First-principles data

DFT (PBEsol) predicts that LuAgZn₂ (space group Fm3̄m) has a formation energy of -0.3 eV/atom.